Calculated properties

At the r2SCAN level, Lu-substituted wurtzite GaN (16.7% cation-site substitution) ((0001) film at 0% biaxial strain, one quasi-random Ga40Lu8N48 cell) (remark: not checked against measurements) shows a lattice constant a of 3.272 Å and a lattice constant c of 5.242 Å.